DFT results

We ran LDA on CsKMg2As2 (space group P4mm) (on the lattice of CsKMg2P2) and found that its calculated band gap is 1.3 eV.